{"compound": "tetragonal Cr₂MnCo", "space_group": "P4mm", "method": "r2SCAN meta-GGA", "number of electrons in occupied 3d states per Cr atom": 5.1, "barycentre of the filled part of the Cr 3d band referenced to the Fermi energy [eV]": -2.18, "number of electrons in occupied 3d states per Mn atom": 5.7, "barycentre of the filled part of the Mn 3d band referenced to the Fermi energy [eV]": -2.60, "number of electrons in occupied 3d states per Co atom": 7.8, "barycentre of the filled part of the Co 3d band referenced to the Fermi energy [eV]": -2.03}
{"compound": "monoclinic Hf₄Ni₂SbP", "space_group": "Pm", "method": "r2SCAN meta-GGA", "number of electrons in occupied 5d states per Hf atom": 3.2, "barycentre of the filled part of the Hf 5d band referenced to the Fermi energy [eV]": -2.34, "number of electrons in occupied 3d states per Ni atom": 8.8, "barycentre of the filled part of the Ni 3d band referenced to the Fermi energy [eV]": -2.44, "number of electrons in occupied 5s states per Sb atom": 1.4, "barycentre of the filled part of the Sb 5s band referenced to the Fermi energy [eV]": -10.67}
{"compound": "hexagonal BaFe₂Ga₉", "space_group": "P6/mmm", "method": "r2SCAN meta-GGA", "number of electrons in occupied 5p states per Ba atom": 5.9, "barycentre of the filled part of the Ba 5p band referenced to the Fermi energy [eV]": -13.96, "number of electrons in occupied 3d states per Fe atom": 7.0, "barycentre of the filled part of the Fe 3d band referenced to the Fermi energy [eV]": -2.06, "number of electrons in occupied 4s states per Ga atom": 1.1, "barycentre of the filled part of the Ga 4s band referenced to the Fermi energy [eV]": -6.20}
{"compound": "monoclinic BaFeGe₂", "space_group": "C2/m", "method": "r2SCAN meta-GGA", "number of electrons in occupied 5p states per Ba atom": 6.0, "barycentre of the filled part of the Ba 5p band referenced to the Fermi energy [eV]": -13.19, "number of electrons in occupied 3d states per Fe atom": 6.6, "barycentre of the filled part of the Fe 3d band referenced to the Fermi energy [eV]": -2.99, "number of electrons in occupied 4s states per Ge atom": 1.6, "barycentre of the filled part of the Ge 4s band referenced to the Fermi energy [eV]": -8.28}
{"compound": "monoclinic KAmO₄", "space_group": "C2/c", "method": "r2SCAN meta-GGA", "number of electrons in occupied 2p states per O atom": 4.4, "normalized first moment of the occupied O 2p projected density of states about the VBM [eV]": -2.66}
{"compound": "orthorhombic Ti₂NbV₂B₆", "space_group": "Cmmm", "method": "r2SCAN meta-GGA", "number of electrons in occupied 2p states per B atom": 2.6, "barycentre of the filled part of the B 2p band referenced to the Fermi energy [eV]": -4.43}
{"compound": "monoclinic Ca₃Mg₇Zn₄", "space_group": "C2/m", "method": "r2SCAN meta-GGA", "number of electrons in occupied 3d states per Zn atom": 10, "barycentre of the filled part of the Zn 3d band referenced to the Fermi energy [eV]": -7.37}
{"compound": "monoclinic BaAuSb₃", "space_group": "P2₁/m", "method": "r2SCAN+rVV10", "number of electrons in occupied 5p states per Ba atom": 6.0, "barycentre of the filled part of the Ba 5p band referenced to the Fermi energy [eV]": -14.14, "number of electrons in occupied 5d states per Au atom": 9.7, "barycentre of the filled part of the Au 5d band referenced to the Fermi energy [eV]": -5.07, "number of electrons in occupied 5s states per Sb atom": 1.8, "barycentre of the filled part of the Sb 5s band referenced to the Fermi energy [eV]": -9.35}
{"compound": "trigonal Pu₂H₂TeSe", "space_group": "P3̄m1", "method": "r2SCAN meta-GGA", "number of electrons in occupied 6d states per Pu atom": 2.2, "number of electrons in occupied 5f states per Pu atom": 5.3, "barycentre of the filled part of the Pu 5f band referenced to the Fermi energy [eV]": -1.26, "number of electrons in occupied 1s states per H atom": 1.0, "barycentre of the filled part of the H 1s band referenced to the Fermi energy [eV]": -3.84, "number of electrons in occupied 5s states per Te atom": 1.5}
{"compound": "tetragonal Ti₂FePt₂CuAl₂", "space_group": "P4̄m2", "method": "r2SCAN meta-GGA", "number of electrons in occupied 3d states per Cu atom": 9.7, "barycentre of the filled part of the Cu 3d band referenced to the Fermi energy [eV]": -3.52, "number of electrons in occupied 3p states per Al atom": 2.7, "barycentre of the filled part of the Al 3p band referenced to the Fermi energy [eV]": -3.85}
{"compound": "trigonal Ta₃NbGe₂C₂", "space_group": "P3m1", "method": "r2SCAN meta-GGA", "number of electrons in occupied 4p states per Ge atom": 2.9, "barycentre of the filled part of the Ge 4p band referenced to the Fermi energy [eV]": -3.46, "number of electrons in occupied 2p states per C atom": 3.2, "barycentre of the filled part of the C 2p band referenced to the Fermi energy [eV]": -5.06}
{"compound": "tetragonal LaFeB", "space_group": "P4/nmm", "method": "r2SCAN+rVV10", "number of electrons in occupied 2p states per B atom": 2.5, "barycentre of the filled part of the B 2p band referenced to the Fermi energy [eV]": -2.82}
{"compound": "Ga(SO4)F", "space_group": "C2/c", "method": "r2SCAN meta-GGA", "number of electrons in occupied 4s states per Ga atom": 0.5, "normalized first moment of the occupied Ga 4s projected density of states about the VBM [eV]": -8.17, "number of electrons in occupied 4p states per Ga atom": 0.8, "normalized first moment of the occupied Ga 4p projected density of states about the VBM [eV]": -6.06, "number of electrons in occupied 3p states per S atom": 1.2, "normalized first moment of the occupied S 3p projected density of states about the VBM [eV]": -6.31}
{"compound": "orthorhombic Cs₂VTe₃", "space_group": "Cmcm", "method": "r2SCAN+rVV10", "number of electrons in occupied 5p states per Cs atom": 6.0, "normalized first moment of the occupied Cs 5p projected density of states about the VBM [eV]": -8.95, "number of electrons in occupied 3d states per V atom": 3.8, "normalized first moment of the occupied V 3d projected density of states about the VBM [eV]": -1.64, "number of electrons in occupied 5s states per Te atom": 1.8, "normalized first moment of the occupied Te 5s projected density of states about the VBM [eV]": -10.58}
{"compound": "orthorhombic La₃Zn₂In₃", "space_group": "Immm", "method": "r2SCAN meta-GGA", "number of electrons in occupied 5d states per La atom": 2.4, "barycentre of the filled part of the La 5d band referenced to the Fermi energy [eV]": -1.96, "number of electrons in occupied 4f states per La atom": 0.2, "barycentre of the filled part of the La 4f band referenced to the Fermi energy [eV]": -1.10, "number of electrons in occupied 3d states per Zn atom": 9.9, "barycentre of the filled part of the Zn 3d band referenced to the Fermi energy [eV]": -7.54}
{"compound": "hexagonal Sc₂TiB₆", "space_group": "P6/mmm", "method": "r2SCAN meta-GGA", "number of electrons in occupied 3d states per Sc atom": 1.9, "barycentre of the filled part of the Sc 3d band referenced to the Fermi energy [eV]": -2.82, "number of electrons in occupied 3d states per Ti atom": 2.7, "barycentre of the filled part of the Ti 3d band referenced to the Fermi energy [eV]": -2.25, "number of electrons in occupied 2p states per B atom": 2.6, "barycentre of the filled part of the B 2p band referenced to the Fermi energy [eV]": -3.95}